PET-OMat-S (machine-learned potential) predicts that Hf₂CuNi₃Al₂ [No. 115] has an elastic constant C44 of 49.30 GPa, a polycrystalline Poisson's ratio ν (Hill average) of 0.372, a speed of sound (longitudinal, polycrystalline) of 4.696 km s⁻¹, a shear sound speed (polycrystalline) of 2.118 km s⁻¹ and a θD from elastic constants of 293.6 K.

PBEsol gives IrPtSn₄ [No. 123] an elastic constant C44 of 41.60 GPa, a polycrystalline Poisson's ratio ν (Hill average) of 0.351, a speed of sound (longitudinal, polycrystalline) of 3.972 km s⁻¹, a shear sound speed (polycrystalline) of 1.902 km s⁻¹ and a θD from elastic constants of 228.2 K.

PBEsol gives CaLaZn₂As₂ [No. 164] an elastic constant C44 of 45.88 GPa, a Drude plasma energy ħω_p averaged over directions of 3.186 eV, an in-plane Drude plasma frequency of 3.293 eV, an intraband plasma energy for polarisation parallel to the c axis of 2.960 eV, a direction-averaged ρλ of 18.14 10⁻¹⁶ Ω m² and an ab-plane ρ × λ of 18.42 10⁻¹⁶ Ω m².

MACE-MPA-0 (machine-learned potential) predicts that Ba2FeCd [R3m] has an elastic constant C44 of 3.40 GPa, a max. Γ phonon freq. (computed cell) of 165.2 cm⁻¹, a polycrystalline Poisson's ratio ν (Hill average) of 0.305, a speed of sound (longitudinal, polycrystalline) of 2.070 km s⁻¹, a shear sound speed (polycrystalline) of 1.096 km s⁻¹ and a θD from elastic constants of 105.0 K.